With DFT (r2SCAN), we obtain for La2MoO6Y (P1, No. 1) (remark: not the ground state) an average distance between La and its 6 nearest neighbours of 2.424 angstrom. With hybrid DFT (HSE06), we obtain for La7Se12Y (C2, No. 5) an average distance between La and its 6 nearest neighbours of 3.016 angstrom and an average distance between Y and its 6 nearest neighbours of 2.891 angstrom. With DFT (PBEsol), we obtain for K3La2Te6Y (C2/m, No. 12) an average distance between La and its 6 nearest neighbours of 3.197 angstrom and an average distance between Y and its 6 nearest neighbours of 3.089 angstrom. Calculations on CuLa3O6 (P2/m, No. 10) with DFT (r2SCAN) yield an average distance between La and its 6 nearest neighbours of 2.471 angstrom. Calculations on Cu3GaLa2O6 (C2/m, No. 12) with hybrid DFT (HSE06) yield an average distance between La and its 6 nearest neighbours of 2.430 angstrom and an average distance between Ga and its 6 nearest neighbours of 2.041 angstrom. Calculations on LaLu3S4SeTe (P1, No. 1) with hybrid DFT (HSE06) yield an average distance between La and its 6 nearest neighbours of 2.909 angstrom. Calculations on La5O12Sc2Y (P1, No. 1) with hybrid DFT (HSE06) yield an average distance between La and its 6 nearest neighbours of 2.424 angstrom. With hybrid DFT (HSE06), we obtain for LaMoN3 (P2_1/m, No. 11) an average distance between La and its 6 nearest neighbours of 2.499 angstrom.